DFT (LDA) predicts that an atomically thin sheet of Ga4TeSeS2 (remark: doubtful: it includes the strain energy of another functional's geometry) has a ΔE_mix vs. isostructural 2D Ga2SeS and 2D Ga2TeS of 7.615 meV/atom.